DFT results

Mg₂RhAg (Fm3̄m), wavelength: 633, thickness: 10 by DFT (PBEsol) => volume-normalized absorption cross-section of a small spherical particle in water, averaged over λ = 400–700 nm 23.7 μm² per μm³, volume-normalized absorption cross-section of a small spherical particle in water, averaged over λ = 700–1350 nm 5.1 μm² per μm³, average interband ε2 from 800 to 2500 nm 20.2
CuPS (Pnma) by r2SCAN meta-GGA => volume-normalized absorption cross-section of a small spherical particle in water, averaged over λ = 400–700 nm 5.9 μm² per μm³
Zr₉S (Fddd), wavelength: 633, thickness: 10 by r2SCAN meta-GGA => volume-normalized absorption cross-section of a small spherical particle in water, averaged over λ = 400–700 nm 14.0 μm² per μm³, volume-normalized absorption cross-section of a small spherical particle in water, averaged over λ = 700–1350 nm 4.3 μm² per μm³, average interband ε2 from 800 to 2500 nm 53.5
CuSeF (P1̄), wavelength: 633, thickness: 10 by r2SCAN meta-GGA => volume-normalized absorption cross-section of a small spherical particle in water, averaged over λ = 400–700 nm 26.2 μm² per μm³, volume-normalized absorption cross-section of a small spherical particle in water, averaged over λ = 700–1350 nm 16.0 μm² per μm³, average interband ε2 from 800 to 2500 nm 15.2
PrAu₃In₂ (P6₃/mmc), wavelength: 633, thickness: 10 by DFT (PBEsol) => volume-normalized absorption cross-section of a small spherical particle in water, averaged over λ = 400–700 nm 14.8 μm² per μm³, volume-normalized absorption cross-section of a small spherical particle in water, averaged over λ = 700–1350 nm 2.7 μm² per μm³, average interband ε2 from 800 to 2500 nm 55.0
Ba₂TaO₄ (Pnma) by r2SCAN meta-GGA => volume-normalized absorption cross-section of a small spherical particle in water, averaged over λ = 400–700 nm 5.8 μm² per μm³
CsCl-type PdIn, wavelength: 633, thickness: 10 by DFT (PBEsol) => volume-normalized absorption cross-section of a small spherical particle in water, averaged over λ = 400–700 nm 27.2 μm² per μm³, volume-normalized absorption cross-section of a small spherical particle in water, averaged over λ = 700–1350 nm 5.6 μm² per μm³, average interband ε2 from 800 to 2500 nm 2.7
Ca3LaIr (P4/mmm), wavelength: 633, thickness: 10 by DFT (PBEsol) => volume-normalized absorption cross-section of a small spherical particle in water, averaged over λ = 400–700 nm 31.3 μm² per μm³, volume-normalized absorption cross-section of a small spherical particle in water, averaged over λ = 700–1350 nm 7.5 μm² per μm³, average interband ε2 from 800 to 2500 nm 31.7
Zr₆AsS₄ (C2/m), wavelength: 633, thickness: 10 by r2SCAN meta-GGA => volume-normalized absorption cross-section of a small spherical particle in water, averaged over λ = 400–700 nm 18.1 μm² per μm³, volume-normalized absorption cross-section of a small spherical particle in water, averaged over λ = 700–1350 nm 5.5 μm² per μm³, average interband ε2 from 800 to 2500 nm 37.0
Sc₅Si₃N (P6₃/mcm) by r2SCAN meta-GGA => volume-normalized absorption cross-section of a small spherical particle in water, averaged over λ = 400–700 nm 14.8 μm² per μm³
Ni₂RhIr₂ (C2/m), wavelength: 633, thickness: 10 by r2SCAN+rVV10 => volume-normalized absorption cross-section of a small spherical particle in water, averaged over λ = 400–700 nm 7.9 μm² per μm³, volume-normalized absorption cross-section of a small spherical particle in water, averaged over λ = 700–1350 nm 1.8 μm² per μm³, average interband ε2 from 800 to 2500 nm 106.7
CaCu₆O₈ (Fm3̄m) by r2SCAN meta-GGA => volume-normalized absorption cross-section of a small spherical particle in water, averaged over λ = 400–700 nm 19.4 μm² per μm³
yttrium tritelluride (YTe₃) (Cmcm), wavelength: 633, thickness: 10 by r2SCAN+rVV10 => volume-normalized absorption cross-section of a small spherical particle in water, averaged over λ = 400–700 nm 22.4 μm² per μm³, volume-normalized absorption cross-section of a small spherical particle in water, averaged over λ = 700–1350 nm 1.8 μm² per μm³, average interband ε2 from 800 to 2500 nm 16.6
Sc₂TeS (R3m) by r2SCAN meta-GGA => volume-normalized absorption cross-section of a small spherical particle in water, averaged over λ = 400–700 nm 19.8 μm² per μm³
IrBi₂ (P2₁/c) by r2SCAN meta-GGA => volume-normalized absorption cross-section of a small spherical particle in water, averaged over λ = 400–700 nm 8.1 μm² per μm³
V₃OsN (Pm3̄m) by r2SCAN meta-GGA => volume-normalized absorption cross-section of a small spherical particle in water, averaged over λ = 400–700 nm 10.3 μm² per μm³